DFT results

We ran r²SCAN on Zr2GeSb in R-3m, #166 and found that its ΔEf is -0.8 eV/atom.
We ran r²SCAN on K2Li2SiO4 in P-1 and found that its ΔEf is -2.4 eV/atom.
We ran r2SCAN+rVV10 on Tl2PbHfCl8 in P2/m, #10 and found that its ΔEf is -1.6 eV/atom.
We ran r²SCAN on CaLaAg in P-62m and found that its ΔEf is -0.1 eV/atom.
We ran r2SCAN+rVV10 on tetradymite (Bi14Te13S8) and found that its ΔEf is -0.3 eV/atom.
We ran r²SCAN on HfZn3 in P63/mmc and found that its ΔEf is -0.2 eV/atom.
When Cs4GeSiS6 in Cm is calculated with r2SCAN+rVV10, the ΔEf is -1.3 eV/atom.
When Na2Eu(CO3)F3 in Pbca, #61 is calculated with r²SCAN, the ΔEf is -2.8 eV/atom.
We ran r2SCAN+rVV10 on BaAcGaS4 in P21/m and found that its ΔEf is -2.0 eV/atom.
When Mn3PdPt12 in P4/mmm, #123 is calculated with r²SCAN, the ΔEf is -0.4 eV/atom.
When Y2Ir2Al in C2/c, #15 is calculated with r²SCAN, the ΔEf is -1.0 eV/atom.
When MnTi4S8 in C2/m, #12 is calculated with r²SCAN, the ΔEf is -1.5 eV/atom.
When La2Rh3PdSi4 in P-4m2, #115 is calculated with r²SCAN, the ΔEf is -1.0 eV/atom.
We ran r2SCAN+rVV10 on BaAuScTe3 in Pnma, #62 and found that its ΔEf is -1.3 eV/atom.
We ran r2SCAN+rVV10 on Ba2YGeTe5 in Cmc2_1, #36 and found that its ΔEf is -1.4 eV/atom.
We ran r²SCAN on Zr3TiCo3 in C2/m, #12 and found that its ΔEf is -0.2 eV/atom.
We ran r²SCAN on Mg7TiH16 in Fm-3m, #225 and found that its ΔEf is -0.2 eV/atom.
We ran r²SCAN on MgRu3Si2 in P4/mmm, #123 and found that its ΔEf is -0.5 eV/atom.
When Co5ZnAl2B2 in P4/mbm, #127 is calculated with r²SCAN, the ΔEf is -0.3 eV/atom.
When KCaTiCl6 in C2/c, #15 is calculated with r2SCAN+U+rVV10, the ΔEf is -2.3 eV/atom.
We ran r²SCAN on CaAu2Si in Cmcm, #63 and found that its ΔEf is -0.6 eV/atom.
When ScMgB4 in P6/mmm, #191 is calculated with r²SCAN, the ΔEf is -0.5 eV/atom.
When BaDyIO6 in P312 is calculated with r²SCAN, the ΔEf is -2.1 eV/atom.
We ran r2SCAN+rVV10 on Cs3K2TlBr6 in C2/m, #12 and found that its ΔEf is -1.8 eV/atom.